DFT results

AM05 run on monoclinic Cd2AsP3 (C2), In on the Cd site, 1 in 8 (remark: doubtful: it includes the strain energy of another functional's geometry) finished: substitution energy = 0.43 eV